Calculated properties

Q: What does r²SCAN+rVV10 give for a neutral vacancy (V_Se) (site 1 of 4) in Se (space group P212121, no. 19) (32-atom host supercell, chemical potentials taken from the elemental phases) (remark: doubtful: it includes the strain energy of another functional's geometry)?
A: The energy of formation is 0.2 eV.

Q: What does optB88-vdW give for the neutral ruthenium vacancy (V_Ru) (5-fold site) in Ru2LaSb2 (space group P4/nmm, no. 129) (30-atom host supercell, chemical potentials taken from the elemental phases) (remark: doubtful: it includes the strain energy of another functional's geometry)?
A: The energy of formation is 0.0 eV.

Q: What does LDA give for the (100) surface of Cu2SrSiS4 (space group I-42m, no. 121) (12.3 Å slab)?
A: The conduction band minimum below the vacuum level is 3.2 eV.

Task: estimate the PBEsol result for the (110) surface of Y4AgAl3 (space group P4/mmm) (10.0 Å film).
Answer: work function Φ 3.4 eV

Task: estimate the rev-vdW-DF2 result for a nanosheet of ordered Hf0.6Zr0.4S1.6Te0.4.
Answer: IP 5.4 eV

Task: estimate the PBEsol result for CuAl2Se4 (space group I-42m).
Answer: wavenumber of the lowest-lying optical phonon at the Brillouin zone centre (negative if imaginary) 79.19 cm-1

Q: What does SCAN+rVV10 give for P substituting for C (next to 3 Hf and 3 Nb) in HfTaNb2C4 (space group R3m) (1 in 16) (remark: doubtful: it includes the strain energy of another functional's geometry)?
A: The ΔE_sub is 1.4 eV.

Q: What does HSEsol give for the (010) surface of BiSrO2Br (space group P21/m, no. 11) (10.6 Å slab)?
A: The calculated direct gap E_g,dir is 4.155 eV.

Q: What does r2SCAN give for Ir4MnCrTi6 (space group Amm2, no. 38)?
A: The D(E) averaged from about 0.4 eV below to about 0.4 eV above E_F is 0.441 states/eV per atom and the ΔH_mix relative to Ti6CrMn5 (Cmmm) and Ti6CrIr5 (Cmmm) is -83.34 meV/atom.

Task: estimate the SCAN+rVV10 result for Bi2HgRb2Cs2 (space group R-3m, no. 166) (remark: doubtful: it includes the strain energy of another functional's geometry).
Answer: ΔE_f -0.5 eV/atom

Q: What does PET-OMat-S (machine-learned potential) give for AlInBP3 (space group Pmn21, no. 31)?
A: The ΔE_f is -0.2 eV/atom.

Q: What does r2SCAN give for bismuth substituting for tellurium (Bi_Te) in LaCsTe2 (space group P63/mmc, no. 194) (25% Bi-doped)?
A: The calculated largest spacing between adjacent energy levels near the Fermi level is 0.701 eV and the calculated ε(lowest unoccupied) − ε(highest occupied) is 0.000 eV.

Task: estimate the MS-PBEl result for the (110) surface of cubic Rb3Bi (space group Fm-3m) (12.6 Å film).
Answer: IP 2.3 eV

Q: What does PBEsol give for the (101) surface of CsRh2As2 (space group I4/mmm) (3.8 Å film)?
A: The work function Φ is 4.0 eV.

Q: What does r²SCAN+D3(BJ) give for the (110) surface of Ru5V4Zr (space group P4/mmm, no. 123) (4.2 Å slab) (remark: doubtful)?
A: The D(E) averaged from about 0.2 eV below to about 0.2 eV above E_F is 0.998 states/eV per atom.

Q: What does r2SCAN give for chlorine substituting for tellurium (Cl_Te) (next to 3 Cd and 1 Zn) in ordered Cd0.8Zn0.2Te (space group I-4, no. 82) (1 in every 15 substituted)?
A: The cell parameter a is 10.22 angstrom, the lattice constant c is 6.481 angstrom, the mean dopant-site bond length (CN = 4) is 2.790 angstrom and the change in cell volume per atom is 0.188 %.